[HSE06 hybrid DFT] Ge11 Mg4 Se24 Sn1 (P2, No. 3): theoretical fundamental gap including spin–orbit effects = 1.56 eV
[r2SCANh] Li7Ag2Ta15O44 (R3): theoretical fundamental gap including spin–orbit effects = 1.53 eV, crystal density = 7.58 g/cm^3, decomposition energy ΔE_d (compound minus competing phases) = 80 meV per atom
[r2SCANh] Cd7 P16 Sn1 (P1, No. 1): theoretical fundamental gap including spin–orbit effects = 1.26 eV, crystal density = 4.13 g/cm^3, decomposition energy ΔE_d (compound minus competing phases) = 46 meV per atom
[HSE06 hybrid DFT] Li4Ba6Mg2NF17 (Cmmm): theoretical fundamental gap including spin–orbit effects = 2.96 eV
[HSE06 hybrid DFT] Gd8 O19 Si4 (P1, No. 1): theoretical fundamental gap including spin–orbit effects = 4.04 eV
[B3LYP] Sn12Ge11TeO48 (P2/m): theoretical fundamental gap including spin–orbit effects = 1.86 eV
[r2SCANh] Ag4Mg3TeO8 (R-3m): theoretical fundamental gap including spin–orbit effects = 1.63 eV, crystal density = 6.19 g/cm^3, decomposition energy ΔE_d (compound minus competing phases) = 19 meV per atom
[HSE06 hybrid DFT] Hf7 O16 Pd1 (Cc, No. 9): theoretical fundamental gap including spin–orbit effects = 3.02 eV
[HSE06 hybrid DFT] Mo1 O16 Si4 Zr3 (Pmm2, No. 25): theoretical fundamental gap including spin–orbit effects = 2.05 eV
[HSE06 hybrid DFT] Mg23 Mo8 O48 Ru1 (R3, No. 146): theoretical fundamental gap including spin–orbit effects = 2.43 eV, decomposition energy ΔE_d (compound minus competing phases) = 72 meV per atom
[HSE06 hybrid DFT] Ag1 Ba4 O12 Ta3 (R3̄m, No. 166): theoretical fundamental gap including spin–orbit effects = 3.36 eV
[HSEsol] Ag8 Cu1 Ga7 Mg15 S32 Sn1 (P1, No. 1): theoretical fundamental gap including spin–orbit effects = 2.12 eV, crystal density = 3.50 g/cm^3, decomposition energy ΔE_d (compound minus competing phases) = 32 meV per atom
[HSE06 hybrid DFT] As1 Hf7 O16 (P1, No. 1): theoretical fundamental gap including spin–orbit effects = 4.13 eV
[r2SCANh] In16 Mo8 O47 Se1 (Pm, No. 6): theoretical fundamental gap including spin–orbit effects = 1.07 eV, crystal density = 6.36 g/cm^3, decomposition energy ΔE_d (compound minus competing phases) = 91 meV per atom
[HSE06 hybrid DFT] Rb8CrMo7Sb8O48 (Cm): theoretical fundamental gap including spin–orbit effects = 2.55 eV
[HSEsol] Ag4Mg7Ga4SnSe16 (P1): theoretical fundamental gap including spin–orbit effects = 1.22 eV, crystal density = 4.63 g/cm^3, decomposition energy ΔE_d (compound minus competing phases) = 51 meV per atom
[HSE06 hybrid DFT] Hf7 O16 W1 (P1, No. 1): theoretical fundamental gap including spin–orbit effects = 2.81 eV
[HSE06 hybrid DFT] B3 Ba5 K1 O9 Te1 (I4/mcm, No. 140): theoretical fundamental gap including spin–orbit effects = 2.22 eV, decomposition energy ΔE_d (compound minus competing phases) = 34 meV per atom
[HSEsol] Ag14 Ga7 In6 Ir1 O28 (P3̄, No. 147): theoretical fundamental gap including spin–orbit effects = 0.94 eV, crystal density = 7.67 g/cm^3, decomposition energy ΔE_d (compound minus competing phases) = 53 meV per atom
[B3LYP] Al17 Au18 S36 Ta1 (P3̄m1, No. 164): theoretical fundamental gap including spin–orbit effects = 1.36 eV, crystal density = 6.00 g/cm^3, decomposition energy ΔE_d (compound minus competing phases) = 57 meV per atom
[HSE06 hybrid DFT] Hf2 O5 Sn1 (C2/c, No. 15): theoretical fundamental gap including spin–orbit effects = 3.38 eV, decomposition energy ΔE_d (compound minus competing phases) = 33 meV per atom
[HSE06 hybrid DFT] O12 Pt1 Sr4 Ti3 (P4/mnc, No. 128): theoretical fundamental gap including spin–orbit effects = 3.17 eV
[r2SCANh] O21 Pb1 Ta3 Y8 (C2, No. 5): theoretical fundamental gap including spin–orbit effects = 1.94 eV, decomposition energy ΔE_d (compound minus competing phases) = 16 meV per atom
[r2SCANh] C24 Ca11 Hf1 (C2/m, No. 12): theoretical fundamental gap including spin–orbit effects = 1.09 eV, crystal density = 2.68 g/cm^3, decomposition energy ΔE_d (compound minus competing phases) = 131 meV per atom